First-principles data

Compound, System, Functional, Remark, Average interatomic distance in the bonds that stretch [angstrom], Cartesian interatomic force constant along the bond [eV/Å²]
"hydroxylated α-cristobalite SiO2(101) (single silanols, 4.9 OH/nm²)", "band of the antisymmetric Si-H stretch of SiH2 bonded to Cl and O (one mode per cell) at the reacting site after the step O-SiMe3* + SiH2Cl2 → O-SiH2Cl* + SiMe3Cl (earlier: SiMe3(NMe2) binds at O-H and loses NMe2 as HNMe2), 1.6 nm² cell", r²SCAN+rVV10, the product may have lower forms, 1.472, 17.6